{"compound": "CsZnPO4 (cesium zinc orthophosphate)", "space_group": "Pnma, no. 62", "method": "r2SCAN", "field gradient Vzz (Cs) [×10²¹ V/m²]": 3.63, "field gradient's asymmetry (Cs)": 0.21, "quadrupole coupling size (Cs) [MHz]": 0.301, "highest NQR line (Cs) [MHz]": 0.064, "field gradient Vzz (Zn) [×10²¹ V/m²]": 1.99, "field gradient's asymmetry (Zn)": 0.23}